## orthorhombic LiSbSe2 in Pmmn
DFT (LDA) results
remark: doubtful: it includes the strain energy of another functional's geometry
energy relative to the I41/amd order: 9.514 meV/atom